Calculated properties

Ga$_{2}$Ge$_{3}$Sn$_{3}$Ti$_{4}$ (Cm)
functional: MACE-MPA-0 (machine-learned potential)
formation energy per atom: -0.31 eV/atom

La5LuO9 (P3m1)
functional: PBEsol
lattice constant a: 3.856 Å
c: 17.92 Å

Fe2CoB2 (P4/mbm)
functional: PBEsol
lattice constant a: 5.388 Å
c: 2.845 Å
density: 7.729 g cm⁻³
average nearest-neighbor distance: 2.017 Å
shortest interatomic distance: 1.842 Å

C$_{3}$N$_{3}$Si$_{2}$Ti$_{8}$ (P$\bar{3}$m1)
functional: PBEsol
formation energy per atom: -1.29 eV/atom

Ba2NiPtO6 (P3m1)
functional: PBEsol
formation energy per atom: -1.69 eV/atom

Mn$_{3}$Ni$_{4}$Pt (Cmmm)
functional: PBEsol
total magnetic moment per atom: 1.53 μB/atom

AlGa$_{3}$Zn$_{3}$ (R$\bar{3}$), neutral Al-site vacancy, 28-atom simulation cell
functional: r2SCAN+SOC
N(E) within ~0.4 eV of E$_{F}$: 0.291 states/eV per atom

Be$_{2}$CdSe$_{3}$ (Cc)
functional: PBEsol
formation energy per atom: -0.68 eV/atom

CuNaPRb (P2$_{1}$/m), neutral P-site vacancy, 32-atom simulation cell
functional: HSE06
computed largest spacing between adjacent energy levels near the Fermi level: 0.868 eV
computed energy separation between the highest filled and lowest empty states: 0.189 eV
M$_{tot}$ per cell: 1 μB

C$_{2}$N$_{2}$NbZr$_{3}$ (P$\bar{6}$m2)
functional: HSE06
N(E) within ~0.4 eV of E$_{F}$: 0.269 states/eV per atom

Al$_{5}$Ni$_{4}$Ru (P4/mmm)
functional: OFR2
N(E) within ~0.2 eV of E$_{F}$: 0.477 states/eV per atom

MnPdS2 (R-3m)
functional: HISS
computed E$_{gap}$: 0.00 eV